bare NiSi(010), in the setting Pnma, whose b is the shortest axis, Cl atom (bonded to Si of the surface; one of 2 alike) of reacted SOCl2 (split into OS (on Ni and Si) and 2 × Cl (on Si)), coverage 0.89 per nm² by PBEsol ΔSCF on r2SCAN+rVV10 geometries (remark: not checked against measurements; the thin slab distorts; the surface is metastable, as it has a lower form; other products may be lower) → core-level Cl 2p3/2 binding-energy shift (relative to Cl bonded to S in gaseous SOCl2, after adding the adsorbate-free surface's work function) -3.22 eV
silanol-terminated SiO$_{2}$ (α-cristobalite, (101) face) with 4.9 single ≡Si–OH sites per nm², Cl atom (in Cl3H2HfO3Si; bonded to Si; one of 3 alike) of the adsorbed product of the step Hf-O-H* + SiCl4 → Hf-O-SiCl3* + HCl (earlier: HfCl4 binds at O-H and loses Cl as HCl, then H2O replaces the grafted group's Cl with OH, releasing HCl (three times)), surface coverage 0.61 nm⁻² by PBEsol ΔSCF on r2SCAN+rVV10 geometries (remark: not checked against measurements; the product may have lower forms) → core-level Cl 2p3/2 binding-energy shift (relative to Cl bonded to Si in gaseous SiCl4) -1.08 eV
clean Ru(0001), Cl atom (bonded to 3 Ru of the surface; one of 3 alike) of reacted PCl3 (split into P (on Ru) and 3 × Cl (on Ru)), surface coverage 0.99 nm⁻² by r2SCAN ΔSCF on r2SCAN+rVV10 geometries (remark: not checked against measurements; other products may be lower) → core-level Cl 2p3/2 binding-energy shift (relative to Cl bonded to P in gaseous PCl3, after adding the adsorbate-free surface's work function) -2.55 eV, initial-state part of the Cl 2p3/2 shift (relative to Cl bonded to P in gaseous PCl3, after adding the adsorbate-free surface's work function) 0.53 eV, final-state (screening) part of the Cl 2p3/2 shift (relative to Cl bonded to P in gaseous PCl3, after adding the adsorbate-free surface's work function) -3.08 eV
amorphous Al2O3 with 7.2 OH per nm², Cl atom (bonded to In; Cl-In 2.36 Å) of intact adsorbed InCl3, coverage 0.90 per nm² by PBEsol ΔSCF on r2SCAN+rVV10 geometries (remark: not checked against measurements; one small patch, and a learned potential made the glass; the surface is metastable, as it has a lower form; a bond of the surface opens) → core-level Cl 2p3/2 binding-energy shift (relative to Cl bonded to In in gaseous InCl3) -2.96 eV
bare Si(100) slab with p(2×2) dimer buckling, Cl atom (bonded to Si of the surface; one of 3 alike) of reacted NbCl5 (split into Cl2Nb (on Si) and 3 × Cl (on Si)), surface coverage 0.85 nm⁻² by PBEsol ΔSCF on r2SCAN+rVV10 geometries (remark: not checked against measurements; other products may be lower) → core-level Cl 2p3/2 binding-energy shift (relative to Cl bonded to Nb in gaseous NbCl5, the mean over its unlike such atoms) -1.98 eV
bare Mo(110), Cl atom (in Cl3MoO; bonded to Mo, and to 2 Mo of the surface; one of 2 alike) of the adsorbed product of the step MoOCl4 → MoOCl3* + Cl*, coverage 0.89 per nm² by r2SCAN ΔSCF on r2SCAN+rVV10 geometries (remark: not checked against measurements; the product may have lower forms) → core-level Cl 2p3/2 binding-energy shift (relative to Cl bonded to Mo in gaseous MoOCl4, after adding the adsorbate-free surface's work function) -1.99 eV, initial-state part of the Cl 2p3/2 shift (relative to Cl bonded to Mo in gaseous MoOCl4, after adding the adsorbate-free surface's work function) 0.32 eV, final-state (screening) part of the Cl 2p3/2 shift (relative to Cl bonded to Mo in gaseous MoOCl4, after adding the adsorbate-free surface's work function) -2.31 eV
bare Ir(111), Cl atom (in Cl2Si; bonded to Si, and to Ir of the surface) of reacted SiH2Cl2 (split into Cl2Si (on Ir) and 2 × H (on Ir)), coverage 0.98 per nm² by r2SCAN ΔSCF on r2SCAN+rVV10 geometries (remark: not checked against measurements; other products may be lower) → core-level Cl 2p3/2 binding-energy shift (relative to Cl bonded to Si in gaseous SiH2Cl2, after adding the adsorbate-free surface's work function) -2.06 eV, initial-state part of the Cl 2p3/2 shift (relative to Cl bonded to Si in gaseous SiH2Cl2, after adding the adsorbate-free surface's work function) 1.09 eV, final-state (screening) part of the Cl 2p3/2 shift (relative to Cl bonded to Si in gaseous SiH2Cl2, after adding the adsorbate-free surface's work function) -3.15 eV
pristine RuAl(110), Cl atom (in Cl3Hf; bonded to Hf; Cl-Hf 2.33 Å) of reacted HfCl4 (split into Cl3Hf (on Al and Ru) and Cl (on Al and Ru)), surface coverage 1.00 nm⁻² by RPBE ΔSCF on r2SCAN+rVV10 geometries (remark: not checked against measurements; other products may be lower) → core-level Cl 2p3/2 binding-energy shift (relative to Cl bonded to Hf in gaseous HfCl4, after adding the adsorbate-free surface's work function) -2.89 eV
bare monoclinic HfO2(001), Cl atom (in BCl2; bonded to B, and to 2 Hf of the surface) of reacted BCl3 (split into BCl2 (on Hf and O) and Cl (on Hf)), coverage 0.95 per nm² by PBEsol ΔSCF on r2SCAN+rVV10 geometries (remark: not checked against measurements; the surface is metastable, as it has a lower form; other products may be lower) → core-level Cl 2p3/2 binding-energy shift (relative to Cl bonded to B in gaseous BCl3) -1.78 eV
a-InGaZnO$_{4}$ (6.9 OH/nm²), Cl atom (bonded to Si; Cl-Si 2.15 Å) of intact adsorbed SiHCl3, surface coverage 0.86 nm⁻² by HSE06 ΔSCF on r2SCAN+rVV10 geometries (remark: not checked against measurements; one small patch, and a learned potential made the glass; the surface is metastable, as it has a lower form; at best metastable, as a reacted form is lower; a bond of the surface opens) → core-level Cl 2p3/2 binding-energy shift (relative to Cl bonded to Si in gaseous SiHCl3) -3.07 eV
amorphous Si3N4 with 4.3 NH2 and 4.3 NH per nm², Cl atom (bonded to Zr; one of 4 alike) of intact adsorbed ZrCl4, coverage 0.86 per nm² by r2SCAN ΔSCF on r2SCAN+rVV10 geometries (remark: not checked against measurements; one small patch, and a learned potential made the glass; the surface is metastable, as it has a lower form) → core-level Cl 2p3/2 binding-energy shift (relative to Cl bonded to Zr in gaseous ZrCl4) -3.70 eV, initial-state part of the Cl 2p3/2 shift (relative to Cl bonded to Zr in gaseous ZrCl4) -2.50 eV, final-state (screening) part of the Cl 2p3/2 shift (relative to Cl bonded to Zr in gaseous ZrCl4) -1.20 eV
(111)-oriented CoSi$_{2}$ with a bare surface ending in the atomic planes Si, Co, Si, Cl atom (bonded to Al, and to Si of the surface) of intact adsorbed AlMe2Cl, surface coverage 0.91 nm⁻² by RPBE ΔSCF on r2SCAN+rVV10 geometries (remark: not checked against measurements; at best metastable, as a reacted form is lower) → core-level Cl 2p3/2 binding-energy shift (relative to Cl bonded to Al in gaseous AlMe2Cl, after adding the adsorbate-free surface's work function) -1.35 eV